Simulation summary

With HSE06 hybrid DFT, we obtain for GaIn2N3 (P3m1) a calculated bandgap energy of 0.97 eV.
Calculations on rhombohedral NbTaLiNaO6 (R3, No. 146) (biaxially strained by +1.5% in the (0001) plane) with DFT (PBEsol) yield a calculated bandgap energy of 3.06 eV.